Simulation summary

| compound | symmetry | case | functional | vacuum work function [eV] |
|---|---|---|---|---|
| Y3Mg5(001) surface | #65 | terminated by Y2Mg2 over YMg3 | DFT (r2SCAN) | 3.49 |
| La3Ag4Si2(31-3) surface | #12 | terminated by La3Ag4Si2 over La3Ag4Si2 | DFT (r2SCAN) | 3.42 |
| LaBi | Fm-3m | (110) surface, ending in half a plane of LaBi over LaBi | r2SCAN+rVV10 | 3.75 |
| MnIr3Al4(001) surface | #47 | terminated by IrAl over IrAl and IrAl | DFT (r2SCAN) | 5.11 |